Calculated properties

fluorinated wurtzite ZnO(10-10), with 11.9 F per nm², ligand transfer F* + WCl6 → Cl* + WFCl5, which hands Cl to a top Zn atom (originally bonded to 4 F and 1 O), 1.34 nm² cell
functional: HSE06-D3(BJ)//r2SCAN+rVV10
remark: not checked against measurements; the surface is metastable, as it has a lower form
E$_{ads}$ of the reactant prior to reaction (more negative = stronger binding): -0.69 eV
ΔE (separated reactants → separated products): -0.77 eV
reaction energy before product desorption, relative to the separated reactants: -0.95 eV
desorption energy of the gaseous reaction product: 0.18 eV

Ge(100)-(2×1), with one H on each dimer atom, etch step (*Ge)2(*GeH)GeBr + HCl(g) → (*Ge)2GeBrCl + *GeH2 (HCl breaking the Ge-Ge dimer bond), 1.28 nm² cell
functional: RPBE//r2SCAN+rVV10
remark: not checked against measurements
E$_{ads}$ = E(surface + reactant) − E(surface) − E(reactant): 0.01 eV
reaction energy from separated reactants to product: 0.77 eV
ΔE$_{rxn}$ (separated reactants → product, best site found): 0.39 eV

a-Si$_{2}$N$_{2}$O slab carrying 1.7 NH$_{2}$, 3.4 OH and 3.4 NH per nm² of surface, etch step (*NH)(*O)SiF2 + HCl(g) → (*NH)SiClF2 + *OH (HCl breaking the Si-O back bond; once the site has reacted with 1 HF), Si with initial-state bonds to F at 1.58 and 1.60 Å, to O at 1.62 Å and to N at 1.68 Å, 1.62 Å bond cleaving, in a 1.18 nm² cell
functional: HSE06-D3(BJ)//r2SCAN+rVV10
remark: not checked against measurements; a proton is already shared or passed in the adsorbed state; one patch of a glass that a learned potential made; one site of one small amorphous model; the surface is metastable, as it has a lower form
E$_{ads}$ = E(surface + reactant) − E(surface) − E(reactant): -0.94 eV

clean GaAs(111)A-(2×2) surface, reaction CCl4(g) → CCl3* + Cl* (dissociative adsorption; CCl3 goes to the As atom and Cl to the Ga atom) at two bonded surface atoms (bare Ga and bare As), in-plane supercell area 1.66 nm²
functional: HSE06-D3(BJ)//r2SCAN+rVV10
remark: not checked against measurements
adsorption energy before reaction, E(adsorbed) − E(separated): -0.52 eV
reaction energy relative to the separated reactants: -0.86 eV

CdF$_{2}$ surface with (111) orientation, ligand transfer F* + TiCl4 → Cl* + TiFCl3, which hands Cl to a top Cd atom (originally bonded to 7 F), 1.50 nm² slab cell
functional: HSE06-D3(BJ)//r2SCAN+rVV10
remark: not checked against measurements
E$_{ads}$ of the reactant prior to reaction (more negative = stronger binding): -1.75 eV
ΔE (separated reactants → separated products): -1.05 eV
reaction energy before product desorption, relative to the separated reactants: -2.26 eV
desorption energy of the gaseous reaction product: 1.21 eV

clean (100) surface of ZrN, etch step CHF3(g) → CHF2 (on 2 Zr) + F (on 1 Zr) (CHF3 breaking its C-F bond), 1.36 nm² slab cell
functional: rev-vdW-DF2//r2SCAN+rVV10
remark: not checked against measurements; its electronic state is in doubt
E$_{ads}$ of the reactant prior to reaction (more negative = stronger binding): -0.34 eV
reaction energy from the separated reactants to the product: -2.93 eV

β-Si$_{3}$N$_{4}$(0001) surface with 6.0 NH$_{2}$/nm² and 6.0 NH/nm², reaction NH2* + H2O2 → OOH* + NH3 (surface group's replacement), A$_{cell}$ = 1.50 nm²
functional: HSE06-D3(BJ)//r2SCAN+rVV10 with a CCSD(T) cluster correction
remark: not checked against measurements
E(pre-reaction complex) − E(surface) − E(gas-phase reactant): -0.61 eV
reaction energy with reactants and products at infinite separation: -0.37 eV
ΔE (separated reactants → adsorbed products, before desorption): -0.67 eV
ΔE for desorption of the volatile product: 0.30 eV

clean InN(000$\bar{1}$) surface with indium adatoms in a (2×2) arrangement, reaction NH3(g) → NH2* + H* (dissociative adsorption; NH2 goes to the In adatom and H to the N rest atom) at an adatom and the nearest rest atom (bare In and bare N), in-plane supercell area 1.30 nm²
functional: rev-vdW-DF2//r2SCAN+rVV10
remark: not checked against measurements
adsorption energy before reaction, E(adsorbed) − E(separated): -1.01 eV
reaction energy relative to the separated reactants: -2.16 eV

silanol-terminated SiO$_{2}$(101) in the α-cristobalite structure, α$_{OH}$ = 4.9 OH/nm² (single silanols only), reaction O-H* + Cu(hfac)2 → O-Cu(hfac)* + Hhfac (first ligand exchange), in-plane supercell area 1.63 nm²
functional: HSE06-D3(BJ)//r2SCAN+rVV10
remark: not checked against measurements
adsorption energy before reaction, E(adsorbed) − E(separated): -1.18 eV
energy of the separated products relative to the separated reactants: 0.32 eV
reaction energy ΔE, separated reactants → adsorbed products (before desorption): -0.42 eV
energy cost of desorbing the gaseous product from the surface: 0.74 eV

HfF$_{4}$ surface with (100) orientation, ligand transfer F* + Zn(C2H5)2 → C2H5* + ZnF(C2H5), which hands C2H5 to a top Hf atom (originally bonded to 6 F), 1.52 nm² slab cell
functional: r2SCAN+rVV10
remark: not checked against measurements
E$_{ads}$ of the reactant prior to reaction (more negative = stronger binding): -0.88 eV
ΔE (separated reactants → separated products): 0.86 eV
reaction energy before product desorption, relative to the separated reactants: -1.15 eV
desorption energy of the gaseous reaction product: 2.01 eV

bare InP(110) slab, etch step HF(g) → F (on 1 In) + H (on 1 P) (HF splitting its H-F bond, starting over In and P), A$_{cell}$ = 1.47 nm²
functional: HSE06-D3(BJ)//r2SCAN+rVV10
remark: not checked against measurements
E$_{ads}$ = E(surface + reactant) − E(surface) − E(reactant): -0.60 eV
reaction energy from separated reactants to product: -0.63 eV
E$_{product}$,min − E$_{reactants}$ for the same dissociation, product bonding not necessarily as written: -0.82 eV

clean silicon (001) surface with a 2×1 reconstruction, reaction Si3H8(g) → Si3H7* + H* (dissociative adsorption) at facing atoms of two dimer rows (bare Si and bare Si), in-plane supercell area 2.36 nm²
functional: r2SCAN+rVV10
remark: not checked against measurements
adsorption energy before reaction, E(adsorbed) − E(separated): -0.75 eV
reaction energy relative to the separated reactants: -2.34 eV

ZnF2(110), ligand transfer F* + Si(CH3)3(NMe2) → NMe2* + SiF(CH3)3, which hands NMe2 to a top Zn atom (originally bonded to 5 F), 1.65 nm² cell
functional: HSE06-D3(BJ)//r2SCAN+rVV10
remark: not checked against measurements
E$_{ads}$ of the reactant prior to reaction (more negative = stronger binding): -1.46 eV
ΔE (separated reactants → separated products): 0.16 eV
reaction energy before product desorption, relative to the separated reactants: -0.36 eV
desorption energy of the gaseous reaction product: 0.52 eV
reaction energy with the surface in its lowest-energy configuration found, separated reactants to separated products: 0.10 eV

hydroxylated hexagonal La$_{2}$O$_{3}$(0001) surface with 10.0 OH/nm², reaction O-H* + Ta(NMe2)5 → O-Ta(NMe2)4* + HNMe2 (first ligand exchange), in-plane supercell area 1.20 nm²
functional: RPBE//r2SCAN+rVV10
remark: not checked against measurements
adsorption energy before reaction, E(adsorbed) − E(separated): 1.51 eV
energy of the separated products relative to the separated reactants: -0.14 eV
energy of reaction from isolated reactants to isolated products, at the best site identified: 0.18 eV
reaction energy ΔE, separated reactants → adsorbed products (before desorption): 0.97 eV
energy cost of desorbing the gaseous product from the surface: -1.11 eV

sixfold-coordinated site on ScF$_{3}$(100), ligand transfer F* + TiCl4 → Cl* + TiFCl3, which hands Cl to a top Sc atom (originally bonded to 6 F), 1.62 nm² slab cell
functional: RPBE//r2SCAN+rVV10
remark: not checked against measurements
E$_{ads}$ of the reactant prior to reaction (more negative = stronger binding): 0.05 eV
ΔE (separated reactants → separated products): 0.08 eV
reaction energy before product desorption, relative to the separated reactants: 0.30 eV
desorption energy of the gaseous reaction product: -0.22 eV

F-saturated diamond(100)-(2×1) dimer rows, one F per dimer atom, etch step (*C)2(*CF)CF + F(g) → (*C)2CF2 + *CF• (F• breaking the C-C dimer bond), 1.01 nm² slab cell
functional: HSE06-D3(BJ)//r2SCAN+rVV10
remark: not checked against measurements
E$_{ads}$ of the reactant prior to reaction (more negative = stronger binding): -0.02 eV
reaction energy from the separated reactants to the product: 1.50 eV

bare RuO2(110), etch step CF4(g) → CF3 (on 1 Ru) + F (on 1 Ru), where the CF3 is held only through its F, with no bond from its C to the surface (CF4 breaking its C-F bond), 1.18 nm² cell
functional: r2SCAN+rVV10
remark: not checked against measurements; r2SCAN+rVV10's magnetism here may be an artefact
E$_{ads}$ of the reactant prior to reaction (more negative = stronger binding): -0.52 eV

pristine Ag(111) surface, etch step CH3F(g) → CH3 (on 2 Ag) + F (on 3 Ag) (CH3F breaking its C-F bond), 1.15 nm² slab cell
functional: RPBE//r2SCAN+rVV10
remark: not checked against measurements
E$_{ads}$ of the reactant prior to reaction (more negative = stronger binding): 0.16 eV
reaction energy from the separated reactants to the product: 1.00 eV

(01$\bar{1}$2) surface of α-AlF$_{3}$ at its hexacoordinate site, ligand transfer F* + SOCl2 → Cl* + SOFCl, which hands Cl to a top Al atom (originally bonded to 6 F), 1.92 nm² slab cell
functional: ωB97M-V//r2SCAN+rVV10
remark: not checked against measurements
E$_{ads}$ of the reactant prior to reaction (more negative = stronger binding): -1.61 eV
ΔE (separated reactants → separated products): 0.15 eV
reaction energy before product desorption, relative to the separated reactants: -0.86 eV
desorption energy of the gaseous reaction product: 1.01 eV

Si$_{0.5}$Ge$_{0.5}$(100)-(2×1) slab whose dimer atoms each carry one H, reaction Si-H* + InMe3 → Si-InMe2* + CH4 (ligand exchange on a hydrogen-ended surface), in-plane supercell area 1.22 nm²
functional: HSE06-D3(BJ)//r2SCAN+rVV10
remark: not checked against measurements; one random arrangement of the alloy
adsorption energy before reaction, E(adsorbed) − E(separated): -0.66 eV
energy of the separated products relative to the separated reactants: -1.43 eV
reaction energy ΔE, separated reactants → adsorbed products (before desorption): -1.59 eV
energy cost of desorbing the gaseous product from the surface: 0.16 eV

hydroxylated m-HfO$_{2}$($\bar{1}$11), OH_t = 2.3 nm⁻² and OH_br = 2.3 nm⁻² (t = terminal, br = bridging), reaction O-Hf(NEtMe)3* + O → O-HfO(NEtMe)2* + NEtMe (ligand's substitution by a radical; following O-H* + Hf(NEtMe)4 → O-Hf(NEtMe)3* + HNEtMe; the grafted Hf is bonded to two O of the surface), in-plane supercell area 1.31 nm²
functional: rev-vdW-DF2//r2SCAN+rVV10
remark: not checked against measurements; an electron probably moves on adsorption; its electronic state is in doubt; the surface has already gained unpaired spins
adsorption energy before reaction, E(adsorbed) − E(separated): -2.06 eV

H-covered GaN(0001), reaction N2H4(g) + H* → N2H3* + H2(g) (exchange with a surface group; the molecule's H atom bonds to the surface group's H atom, and the rest of the molecule stays on the surface) at a surface Ga atom, H on three top atoms in four, 1.05 nm² cell
functional: RPBE//r2SCAN+rVV10
remark: not checked against measurements
adsorption energy before reaction, E(adsorbed) − E(separated): -0.98 eV
energy of the separated products relative to the separated reactants: -0.57 eV
reaction energy ΔE, separated reactants → adsorbed products (before desorption): -0.53 eV
energy cost of desorbing the gaseous product from the surface: -0.04 eV

a-Ta$_{2}$O$_{5}$ (4.7 OH/nm²), etch step *Ta + *OH + HI(g) → *Ta-I + H2O(g) (HI turning OH into H2O), initial Ta coordination: O at 1.86, O at 1.90, O at 1.93, O at 1.97, O at 2.16, O at 2.17 Å, lateral cell area 1.27 nm²
functional: HSE06-D3(BJ)//r2SCAN+rVV10
remark: not checked against measurements; one patch of a glass that a learned potential made; the surface is metastable, as it has a lower form
E$_{ads}$ = E(surface + reactant) − E(surface) − E(reactant): -0.64 eV
ΔE$_{rxn}$ with reactants and products at infinite separation: -0.45 eV
energy of reaction for the most favourable site examined, with reactants and products at infinite separation: -0.75 eV
energy of the adsorbed products relative to the separated reactants: -0.59 eV

hydroxyl-covered β-Ga$_{2}$O$_{3}$(010) surface bearing 5.8 terminal and 5.8 bridging OH groups nm⁻², reaction O-H* + GaBr3 → O-GaBr2* + HBr (first ligand exchange), in-plane supercell area 1.37 nm²
functional: rev-vdW-DF2//r2SCAN+rVV10
remark: not checked against measurements
adsorption energy before reaction, E(adsorbed) − E(separated): -1.55 eV
energy of the separated products relative to the separated reactants: -0.38 eV
energy of reaction from isolated reactants to isolated products, at the best site identified: -0.88 eV
reaction energy ΔE, separated reactants → adsorbed products (before desorption): -0.75 eV
energy cost of desorbing the gaseous product from the surface: 0.37 eV